DFT results

[PET-OMat-S (machine-learned potential)] FeCoZn [I4mm, No. 107] (remark: without LO-TO splitting): highest-frequency Γ mode without LO–TO splitting = 263 cm-1
[PET-OMat-S (machine-learned potential)] Mg4ZrZn5 [P4/mmm] (remark: without LO-TO splitting): highest-frequency Γ mode without LO–TO splitting = 224 cm-1
[PET-OMAD-S (machine-learned potential)] Y2AuSi2 [P4/mbm, No. 127] (remark: without LO-TO splitting): highest-frequency Γ mode without LO–TO splitting = 393 cm-1
[PBEsol] Y3Au5 [P-62m] (remark: without LO-TO splitting): highest-frequency Γ mode without LO–TO splitting = 166 cm-1
[MACE-MPA-0 (machine-learned potential)] La2PdAs [Cmcm, No. 63] (remark: without LO-TO splitting): highest-frequency Γ mode without LO–TO splitting = 149 cm-1
[MACE-MPA-0 (machine-learned potential)] CoPd4Al5 [P4/mmm] (remark: without LO-TO splitting): highest-frequency Γ mode without LO–TO splitting = 333 cm-1
[PET-OMat-S (machine-learned potential)] Fe5Sb4 [I4/m] (remark: without LO-TO splitting): highest-frequency Γ mode without LO–TO splitting = 237 cm-1
[SevenNet-l3i5 (machine-learned potential)] CsTiO6I [P312] (remark: without LO-TO splitting): highest-frequency Γ mode without LO–TO splitting = 675 cm-1
[PET-OMat-S (machine-learned potential)] Ca4Zn3In [I4/mmm, No. 139] (remark: without LO-TO splitting): highest-frequency Γ mode without LO–TO splitting = 182 cm-1
[PBEsol] Co4InO8 [F-43m, No. 216] (remark: without LO-TO splitting): highest-frequency Γ mode without LO–TO splitting = 737 cm-1
[SevenNet-l3i5 (machine-learned potential)] Y2Ni2Cu3 [C2/m, No. 12] (remark: without LO-TO splitting): highest-frequency Γ mode without LO–TO splitting = 201 cm-1
[PET-OMat-S (machine-learned potential)] Hf2N2Se [P6_3/mmc, No. 194] (remark: without LO-TO splitting): highest-frequency Γ mode without LO–TO splitting = 641 cm-1
[PET-OMAD-S (machine-learned potential)] BaSr4Zn [P4/mmm, No. 123] (remark: without LO-TO splitting): highest-frequency Γ mode without LO–TO splitting = 111 cm-1
[r²SCAN] Na2MgSnSe4 [I-4] (remark: without LO-TO splitting): highest-frequency Γ mode without LO–TO splitting = 296 cm-1
[PET-MAD-S 1.6 (machine-learned potential)] Sc4ZrN5 [Immm, No. 71] (remark: without LO-TO splitting): highest-frequency Γ mode without LO–TO splitting = 581 cm-1
[LDA] CsNaMgO2 [C2/c, No. 15] (remark: without LO-TO splitting): highest-frequency Γ mode without LO–TO splitting = 575 cm-1